Computed values

r2SCAN+SOC predicts that C6H2Br2N2O (P2_12_12_1, No. 19) has a r2SCAN-calculated gap including spin-orbit effects of 2.00 eV.